Calculated properties

When zincblende CdTe (shear strain of +1.5% between the [001] and [110] directions) is calculated with hybrid DFT (HSE06), the computed smallest direct gap is 1.464 eV, the energy relative to the unstrained cell is 0.509 meV/atom and the shear stress is 0.307 GPa. Measurements on unstrained CdTe (F-43m) find a band gap of 1.45 eV (bulk).
We ran SevenNet-0 (machine-learned potential) on CdMg3O4 (P-43m, #215) and found that its volume is 13.4 Å³ per atom.
When Y4SeS3Cl4 (Fmm2, #42) is calculated with r²SCAN+D3(BJ) (remark: doubtful), the mean electron mass is 0.72 electron masses.
When SnNiRuSc (F-43m, #216) is calculated with PET-OMat-S (machine-learned potential), the energy of formation is -0.46 eV per atom.
We ran SevenNet-l3i5 (machine-learned potential) on V2TaC (Cmcm, #63) and found that its bulk modulus is 238 GPa.
We ran DFT-PBEsol on Ta3ZrW2 (P4/mmm) (+2% uniaxial strain along [001]) and found that its computed band gap is 0.00 eV.
We ran DFT-PBEsol on TaMo5 (C2/m) and found that its density of states within about 0.2 eV of the Fermi level is 0.505 states/eV per atom, its shear modulus (Hill average) is 120.5 GPa, its Young's modulus (Hill average) is 314.5 GPa, its Drude plasma energy (mean over directions) is 7.669 eV, its resistivity times mean free path, ρλ (mean over directions) is 7.193 10⁻¹⁶ Ω m² and its Poisson's ratio (Hill average) is 0.305.
We ran PBEsol+DMFT on Li2RuSc3 (P4/mmm, #123) and found that its largest lasting moment of a d shell in the paramagnet is 0.044 μB, its largest instantaneous moment of a d shell is 1.441 μB and its mass enhancement of the quasiparticles is 1.005.
We ran r²SCAN+D3(BJ)+SOC on Bi3GaIn2Cd3S3 (Cm, #8) (lattice parameters set to Cd3In2GaSb3S3 values) and found that its density of states within about 0.4 eV of the Fermi level is 0.052 states/eV per atom.
We ran hybrid DFT (HSE06) on GaRe5 (Cmmm, #65) ((100) biaxial strain, ε = +3%) (remark: without LO-TO splitting) and found that its top optical phonon is 210 cm⁻¹.
When Al3In3As2Sb4 (P3m1, #156) is calculated with DFT (r2SCAN), the volume is 30.0 Å³ per atom.
We ran MACE-MPA-0 (machine-learned potential) on SrNa2SiO4 (I-42m, #121) (remark: without LO-TO splitting) and found that its top optical phonon is 821 cm⁻¹.
We ran rSCAN on MgLuNO (P4/mmm, #123) ((110) biaxial strain, ε = +1%) and found that its energy relative to the unstrained cell is 2.695 meV/atom and its mean in-plane stress, positive in tension is 3.787 GPa.
When Cd4BeSe5 (I-4, #82) is calculated with DFT-PBEsol, the energy of formation is -0.60 eV per atom.
When AuSrAs (P-6m2, #187) (lattice parameters set to SrAuP values) is calculated with DFT-PBEsol, the computed band gap is 0.00 eV.
When Ti4Mg2CN (P-3m1, #164) is calculated with DFT-PBEsol, the resistivity at 300 K is 28.0 μΩ cm.